Computed values

We ran SevenNet-l3i5 (machine-learned potential) on Tl$_{4}$O$_{5}$Te (space group I4/m) and found that its G$_{Hill}$ is 9.27 GPa, its polycrystalline Young's modulus (Hill) is 23.43 GPa, its elastic stiffness coefficient c$_{11}$ is 16.68 GPa, its elastic stiffness coefficient c$_{12}$ is 7.15 GPa, its elastic stiffness coefficient c$_{13}$ is 10.43 GPa and its elastic stiffness coefficient c$_{33}$ is 100.0 GPa.
We ran DFT (r2SCAN) on α-NiS (space group P6$_{3}$/mmc) (-0.75% biaxial strain in the (0001) plane) and found that its strain perpendicular to the (0001) plane is 0.740 %.